DFT results

Within ωB97M-V/C-PCM//B3LYP-D4, the H₂O₂-induced oxidation in water of the In–As linkage in an In(OH)₂(H₂O)–AsH₂ cluster representing InAs (4 further explicit waters, etchant at 1 mol/L, multistep oxidation) (remark: this method missed its lab check; the vibrations don't confirm a saddle; includes the metal's uptake of water; the metal may hold too few waters) is found to have a G_rel of the 3rd TS (In-As bond-breaking step, T = 25 °C, zero at isolated reactants) of -272.6 kJ mol⁻¹.

Within ωB97M-V/SMD//B3LYP-D4, Si-H bond breaking by aqueous OH⁻ etchant on silicon (SiH(SiH₃)(OH)-H cluster model) (3 further explicit waters, etchant at 1 mol/L, associative path) (remark: this method missed its lab check; in ωB97M-V/SMD it lies below a neighboring minimum, so is no barrier from that side) is found to have a Gibbs free energy of TS3 (H transfer) relative to the separated reactants at 25 °C of 11.9 kJ mol⁻¹.